1. MoNi5 (Cmmm), at 8 GPa: DFT-PBEsol D(E) averaged from about 0.2 eV below to about 0.2 eV above EF 0.880 states/eV per atom
2. WVNb (P-3m1): PET-MAD-S 1.6 (machine-learned potential) K0 167 GPa